First-principles data

At the r2SCAN+D3(BJ) level, CuSiO3 (Pmma) (+1% biaxial strain in the (001) plane, other dimensions held) (remark: not the ground state) shows a maximum spin magnetic moment on a single atom of 0.723 Bohr magnetons, a ΔE vs. the undeformed cell of 1.622 meV per atom and an average in-plane stress (tensile positive) of 2.261 GPa.
According to r2SCAN, ordered ZnSe<sub>0.5</sub>S<sub>0.25</sub>Te<sub>0.25</sub> (Pm) has a heat of formation of -0.77 eV atom⁻¹.
At the TASK level, CsLuO<sub>2</sub> (P6<sub>3</sub>/mmc) shows a conduction-band effective mass of 0.45 m0.
According to PBEsol, ordered Ga<sub>0.2</sub>Al<sub>0.8</sub>N (Imm2) has a mean atomic volume of 10.7 Å³ per atom.
According to r2SCAN, Rb<sub>2</sub>NaLuF<sub>6</sub> (I4/m) has a static dielectric constant of 8.8.
According to PBEsol, L12 trinickel silicide (+4.5% shear strain between [110] and [001]) (remark: without LO-TO splitting) has a maximum zone-center phonon frequency (no LO-TO splitting) of 349 cm⁻¹.
At the optB86b-vdW level, Rb<sub>2</sub>LaScS<sub>4</sub> (P-3m1) shows a mean atomic volume of 27.0 Å³ per atom.
At the LAK level, Sr<sub>2</sub>LuFeO<sub>6</sub> (Fm-3m) (remark: not the ground state) shows a maximum spin magnetic moment on a single atom of 2.755 Bohr magnetons.
According to HISS, NaAg<sub>2</sub>InCl<sub>6</sub> (R3) (-1.5% biaxial strain in the (0001) plane) has a computed VBM–CBM gap of 4.06 eV.
At the SCAN+rVV10 level, ordered InSb<sub>0.25</sub>P<sub>0.75</sub> (Pm-3m) (on the lattice of In4SbAs3) shows a DOS within ~0.2 eV of E<sub>F</sub> of 0.586 states/eV per atom.
According to PBEsol, δ-WN (P-6m2) (+2% biaxial strain in the (10-10) plane, other dimensions held) has a DOS within ~0.2 eV of E<sub>F</sub> of 0.530 states/eV per atom, a mean Fermi speed of 6.956 10⁵ m/s, a ΔE vs. the undeformed cell of 23.95 meV per atom and an average in-plane stress (tensile positive) of 18.04 GPa.
According to r2SCAN+rVV10, AgFeSe2 (I-42d) (on the lattice of AgFeS2) has a computed VBM–CBM gap of 0.37 eV. As measured, unstrained AgFeSe2 (chalcopyrite, I-42d) has a band gap of 0.23 eV.
According to RPA@r2SCAN, NiCuAl2 (P4/mmm) has a heat of formation of -0.41 eV atom⁻¹.
According to r2SCAN, Li<sub>2</sub>TlAsO<sub>4</sub> (I-42m) has a heat of formation of -1.68 eV atom⁻¹.
At the HSE06 level, Ru<sub>2</sub>CoPtNi<sub>2</sub>Al<sub>6</sub> (I4mm) shows a mean atomic volume of 12.8 Å³ per atom.
At the HSE06 level, rock-salt cadmium selenide (+1.2% biaxial strain in the (110) plane) shows a ΔE vs. the undeformed cell of 2.417 meV per atom and an average in-plane stress (tensile positive) of 1.388 GPa.
According to r2SCAN+rVV10, ZrTa3Si4Te4 (I4mm) has a mean atomic volume of 21.4 Å³ per atom.
At the r2SCAN level, ordered NaZnP<sub>0.5</sub>As<sub>0.5</sub> (P-6m2) shows a conduction-band effective mass of 0.12 m0.
According to LDA, BaMgAg<sub>2</sub> (R-3m) has a mean atomic volume of 26.3 Å³ per atom.
At the HSE06 level, ordered LiIn<sub>0.5</sub>Ga<sub>0.5</sub>Se<sub>2</sub> (I-4) shows a computed smallest direct gap of 2.852 eV and a directional harmonic mean hole mass ⟨1/m<sub>h</sub>*⟩⁻¹ of 0.530 m0.
According to PBEsol, SrPdAlSi<sub>2</sub> (I-4m2) (remark: without LO-TO splitting) has a maximum zone-center phonon frequency (no LO-TO splitting) of 393 cm⁻¹.
According to SG4, LaPt4Pd (P-6m2) has a mean atomic volume of 18.1 Å³ per atom.
At the PET-OMAD-S (machine-learned potential) level, SrCaZnAs<sub>2</sub> (Cmc2<sub>1</sub>) (-0.8% biaxial strain in the (100) plane) (remark: without LO-TO splitting) shows a maximum zone-center phonon frequency (no LO-TO splitting) of 260 cm⁻¹.
At the r2SCAN level, RbScTe<sub>2</sub> (R-3m) shows a static dielectric constant of 13.8.
At the DD-r2SCANH level, Rb<sub>2</sub>AgInI<sub>4</sub> (P2/m) shows a computed smallest direct gap of 4.314 eV.
At the RS-DDH level, Lu<sub>4</sub>S<sub>3</sub>O<sub>4</sub> (Amm2) shows a computed VBM–CBM gap of 3.10 eV.
According to LDA, magnesium germanium nitride (R-3m) has an arithmetic mean of the Voigt and Reuss shear moduli of 165.0 GPa, a Hill-averaged Young's modulus of 394.2 GPa, a highest zone-center phonon frequency of the computed cell of 687.4 cm⁻¹, a Hill-averaged Poisson ratio of 0.195, a speed of sound (longitudinal, polycrystalline) of 8.844 km/s and an isotropic aggregate V<sub>S</sub> of 5.445 km/s.
According to r2SCAN+D3(BJ), PbBeZn<sub>2</sub>S<sub>4</sub> (P3m1) has a computed smallest direct gap of 1.359 eV.
According to optB88-vdW, YRu (P63/mmc) has a mean atomic volume of 22.9 Å³ per atom.
At the r2SCAN level, MgIn<sub>2</sub>P<sub>2</sub> (R-3m) shows a mean atomic volume of 22.8 Å³ per atom.
At the r2SCAN level, ordered MnFeHf<sub>0.5</sub>Zr<sub>0.5</sub>Si<sub>2</sub> (C222) (+5.4% shear strain between [010] and [001]) shows a DOS within ~0.2 eV of E<sub>F</sub> of 0.409 states/eV per atom, a spin polarization around the Fermi energy of 25.25 %, a maximum spin magnetic moment on a single atom of 2.813 Bohr magnetons, a ΔE vs. the undeformed cell of 12.92 meV per atom and a shear stress of 5.467 GPa.
At the PET-OMAD-S (machine-learned potential) level, ordered In<sub>0.8</sub>Al<sub>0.2</sub>P<sub>0.2</sub>As<sub>0.8</sub> (Imm2) (+3% uniaxial strain along [100], other dimensions held) shows a ΔE vs. the undeformed cell of 7.193 meV per atom and a uniaxial normal stress (compression negative) of 2.829 GPa.